With r2SCAN meta-GGA, we obtain for Ir_Ta in a-Ta4N5 (mean over sites) (remark: not checked against measurements; a learned potential made the glass; some hops differ from the host atom's; sites were chosen for an easy hop of the host's atom) a binding energy to a neighbouring Ta vacancy (positive if they attract) of -0.88 eV and an activation energy of the vacancy hop relative to Ta's own (barrier difference less binding) of 0.82 eV.